Calculated properties

rhombohedral PtSr$_{2}$ (R$\bar{3}$m) / r2SCAN / width of the hyperbolic energy window: 0.00 eV / CIE 1976 a,b chroma: 29 / lightness L*: 74 / a*: 10 / CIELAB b*: 28 / plasma energy (minimum over polarisation directions): 2.71 eV
cubic Ru$_{3}$NbC (Pm$\bar{3}$m) / r2SCAN / width of the hyperbolic energy window: 0.00 eV / CIE 1976 a,b chroma: 4 / lightness L*: 83 / a*: -1 / CIELAB b*: -4 / plasma energy (minimum over polarisation directions): 4.28 eV
rhombohedral InMg$_{2}$Li$_{2}$ (R3m) / r2SCAN / width of the hyperbolic energy window: 0.00 eV / CIE 1976 a,b chroma: 9 / lightness L*: 85 / a*: 5 / CIELAB b*: -7 / plasma energy (minimum over polarisation directions): 5.40 eV
Zr4N5 (C2/m) / r2SCAN+rVV10 / width of the hyperbolic energy window: 0.32 eV / CIE 1976 a,b chroma: 17 / lightness L*: 51 / a*: 7 / CIELAB b*: -16 / plasma energy (minimum over polarisation directions): 1.78 eV
tetragonal InAuMg (P4$_{2}$/mmc) / r2SCAN / width of the hyperbolic energy window: 0.00 eV / CIE 1976 a,b chroma: 10 / lightness L*: 89 / a*: -5 / CIELAB b*: 9 / plasma energy (minimum over polarisation directions): 7.05 eV
PdAsSe (P213) / r2SCAN / width of the hyperbolic energy window: 0.00 eV / CIE 1976 a,b chroma: 3 / lightness L*: 72 / a*: 1 / CIELAB b*: -3 / plasma energy (minimum over polarisation directions): 3.56 eV
orthorhombic SnGa$_{3}$Mg$_{5}$ (Amm2) / r2SCAN / width of the hyperbolic energy window: 0.00 eV / CIE 1976 a,b chroma: 3 / lightness L*: 87 / a*: 1 / CIELAB b*: -2 / plasma energy (minimum over polarisation directions): 4.08 eV
rhombohedral In$_{6}$Ba (R$\bar{3}$m) / r2SCAN / width of the hyperbolic energy window: 0.00 eV / CIE 1976 a,b chroma: 1 / lightness L*: 87 / a*: 0.00 / CIELAB b*: 1 / plasma energy (minimum over polarisation directions): 3.03 eV